Simulation summary

Q: What does optB88-vdW on rev-vdW-DF2 geometries give for an ordered monolayer of the phosphonic acid C4H11O3P (R-PO(OH)2 → RPO3H* + H*, R = butyl, H* on a surface anion) on pristine (0001) face of the α polymorph of Al2O3 (1-molecule cell, 2.56 molecules/nm²) (remark: not checked against measurements; protons moved, so the layer isn't quite the equation's product; includes a rearrangement of the surface)?
A: The grafting energy per molecule from the vapour onto the ungrafted surface (favourable when negative) is -4.84 eV.

Q: What does PBEsol ΔSCF on r²SCAN+rVV10 geometries give for a C atom (bonded to H, C and N, and to Si of the surface) of intact adsorbed pyridine on pristine C54 TiSi2(001) (θ = 0.64 nm⁻²) (remark: its lab check passed, but had no case like this; the thin slab distorts; the surface is metastable, as it has a lower form)?
A: The C 1s binding energy (referenced to the Fermi level, calibrated to one measured line) is 285.04 eV.

Q: What does scalar-relativistic r²SCAN give for an isolated pair of neutral K and Cd atoms (lowest electronic state found)?
A: The highest occupied molecular orbital energy at a separation of 0.6 Å is -3.18 eV, the highest occupied molecular orbital energy at a separation of 0.7 Å is -2.68 eV, the highest occupied molecular orbital energy at a separation of 0.8 Å is -2.69 eV, the highest occupied molecular orbital energy at a separation of 0.9 Å is -2.77 eV, the highest occupied molecular orbital energy at a separation of 1 Å is -2.83 eV and the highest occupied molecular orbital energy at a separation of 1.1 Å is -2.84 eV.

Task: estimate the B2GP-PLYP-D3(BJ)//ωB97X-D3(BJ) result for the gas-phase dissociative ionization e⁻ + Ni(acac) → Ni⁺ + acac + 2 e⁻ (acac: acetylacetonato) (remark: not checked against measurements).
Answer: minimum energy thermochemically required for the reaction at 0 K 11.82 eV

Task: estimate the r²SCAN+rVV10//rev-vdW-DF2 result for the reaction CH3O* → CH3* + O* on Al/Sc-terminated Al3Sc(111) (remark: the same calculation in rev-vdW-DF2 missed its lab check).
Answer: intrinsic activation energy of the surface step, from the adsorbed reactant 1.04 eV

Task: estimate the PBEsol on HSE06 geometries result for the In–vacancy pair (In_{Si}–Va_{Si}) in Si (silicon) (charge -2, spin 1/2, about C2h symmetry, nucleus: Si with 4 Si at 2.35 to 2.36 Å, 3.92 Å from the atom with the most spin, mean of 4 alike) (remark: rough, as it's sensitive to the k-mesh; the isotropic part lacks core polarization).
Answer: Si-29 contact hyperfine constant -2.23 MHz and anisotropic part b of the silicon-29 hyperfine interaction (where A∥ = a + 2b) -1.77 MHz

Task: estimate the transition-state theory on rev-vdW-DF2//r²SCAN+rVV10 result for bis(cyclopentadienyl)ruthenium adsorbed on a full inhibitor layer of acetylacetone (enol) (bound by Hacac → C5H7O2* + ½ H2; 2.5 per nm²), less one molecule per cell, on bare (0001) face of ruthenium (cell footprint 1.57 nm²) (remark: not checked against measurements; with estimated vibrations).
Answer: activation energy of non-dissociative desorption at 250 °C (Arrhenius) 0.55 eV, log10(k_des/s⁻¹) for molecular desorption at 150 °C 9.7, log10(k_des/s⁻¹) for molecular desorption at 250 °C 11.0 and log10(k_des/s⁻¹) for molecular desorption at 350 °C 11.8

Task: estimate the r²SCAN+rVV10//rev-vdW-DF2 result for the reaction Ta((CH3)3CN)(N(CH3)2)3* + H* → Ta((CH3)3CN)(N(CH3)2)2* + HN(CH3)2* on Al-terminated Al3Ta(110) (remark: this method puts whole depositions too far uphill).
Answer: reaction energy with each species adsorbed separately -0.68 eV